## AuI4Tl (C2/m), at a pressure of 0.5 GPa
r2SCAN results
calculated band-gap energy: 0.49 eV

## AuPdTi (I4mm)
SOGGA results
volume per atom: 15.4 Å3/atom

## BC3Ru2 (Fmm2)
SCAN+rVV10 results
calculated band-gap energy: 0.00 eV

## Zr3HfSe2Te6 (P2/m), +1.2% biaxial strain in the (010) plane
rev-vdW-DF2 results
volume per atom: 29.4 Å3/atom

## FeNb2S6 (Cm), under uniaxial strain of +1.6% in the [010] direction
rVV10 results
remark: doubtful
average electron effective mass: 0.54 mₑ

## Bi7PS12 (Pm)
r²SCAN+D3(BJ) results
calculated E_g^dir: 0.948 eV

## LiLu2NbO6 (P21/c)
HSE06 results
heat of formation: -3.15 eV/atom

## SnO2 (Fd-3m), -1.2% uniaxial strain along [110]
SevenNet-0 (machine-learned potential) results
strain energy per atom: 0.828 meV atom⁻¹
σ_uniaxial (tensile > 0): -1.434 GPa

## ordered Mg1.5Zn0.5PbS2Se (P1)
PET-OMAD-S (machine-learned potential) results
heat of formation: -0.92 eV/atom

## CoMn2Si3 (Cmmm)
PBEsol+SOC results
DOS within ~0.4 eV of E_F: 0.646 states/eV per atom
largest atomic spin magnetic moment: 1.717 μB
magnitude of the largest atomic orbital magnetic moment: 0.040 μB

## HgLi2S3SeSi (Cc)
PBEsol results
heat of formation: -0.83 eV/atom

## KNiGaF6 (P312)
LAK results
net magnetization: 0.22 μ_B/atom

## In3La2Se6Y (C2/m)
HSE06 results
calculated E_g^dir: 1.880 eV
harmonic mean of the directional hole effective masses: 0.248 mₑ

## ordered Ga0.75Al0.25As0.625Sb0.375 (R3m)
r2SCAN results
volume per atom: 25.2 Å3/atom

## LiNbO3 (R-3c), cell parameters taken from LiUO3
PBEsol results
Hill shear modulus: 72.95 GPa
Young's modulus (Voigt–Reuss–Hill average): 151.1 GPa
single-crystal elastic constant C11: 117.1 GPa
single-crystal elastic constant C12: -7.67 GPa
single-crystal elastic constant C13: 26.14 GPa
observed: unstrained LiNbO3 (R3c): shear modulus = 68 GPa, Young's modulus = 170 GPa

## ilmenite-type GeO3Zn, (11-20)-plane biaxial strain: -2.25%, cell clamped out of plane
rigid-ion Morse (force field) results
strain energy per atom: 14.86 meV atom⁻¹
⟨σ_∥⟩ (tension positive): -11.62 GPa

## AgAuSeSiSrTe3 (P1)
GW (G₀W₀@PBE) results
calculated E_g^dir: 1.278 eV

## ordered Zn0.2Hg0.8Se0.4Te0.6 (I-4m2), under biaxial strain of -1% in the (001) plane
MACE-MPA-0 (machine-learned potential) results
volume per atom: 32.9 Å3/atom

## Lu3NbO7 (Pnma)
LDA results
harmonic mean of the directional hole effective masses: 1.706 mₑ

## Mo2Se2Te4V (P3m1)
HSE06 results
remark: doubtful: it includes the strain energy of another functional's geometry
heat of formation: -0.50 eV/atom

## BaI2MgS2Sr (Cmmm)
PBEsol results
remark: doubtful
harmonic mean of the directional hole effective masses: 0.803 mₑ

## Lu3Sb4Sc (Pm-3m), uniaxial ε_[111] = +3%, ε_⊥ = 0
r2SCAN results
remark: doubtful
k at 589 nm: 1.803

## NbW4PtAl2 (Pm)
r²SCAN+SOC results
calculated band-gap energy: 0.00 eV

## Al2C2NbZr3 (P-6m2)
MACE-MPA-0 (machine-learned potential) results
K_0: 134 GPa

## BeHgPbSe3 (Cm)
PBEsol results
average electron effective mass: 0.33 mₑ

## IrKTe2 (R-3m)
PBEsol results
Hill shear modulus: 26.16 GPa
Young's modulus (Voigt–Reuss–Hill average): 66.40 GPa
single-crystal elastic constant C11: 122.4 GPa
single-crystal elastic constant C12: 37.43 GPa
single-crystal elastic constant C13: 27.67 GPa

## Hf3Ta2TiN6 (P3m1)
HSE06 results
calculated band-gap energy: 0.00 eV

## TaMo2 (Fd-3m)
MACE-MPA-0 (machine-learned potential) results
lowest zone-center optical phonon frequency (negative if imaginary): 104.9 cm^-1

## ordered Rb0.5Na0.5PbP (P3m1)
HSE06 results
volume per atom: 30.3 Å3/atom

## ordered In0.4Ga0.4Al0.2Sb (C2221)
HSE06 results
D_calc: 5.323 g/cm^3
mean NN distance: 2.702 angstrom
a: 6.302 angstrom
cell parameter along the b axis: 31.57 angstrom
lattice parameter c: 6.302 angstrom

## BaCo2Si (P63/mmc)
PBEsol results
remark: doubtful
net magnetization: 0.39 μ_B/atom

## AgCuNiPtTi4 (Pmm2)
EAM (force field) results
remark: doubtful: it relaxed to a cell whose proportions differ from the given one's by over 8%
Hill shear modulus: 36.41 GPa
Young's modulus (Voigt–Reuss–Hill average): 99.46 GPa
polycrystalline Poisson's ratio ν (Hill average): 0.366
longitudinal wave speed c_L in a polycrystal: 4.593 km/s
polycrystalline transverse sound velocity: 2.111 km/s
Debye characteristic temperature from elastic data: 283.0 K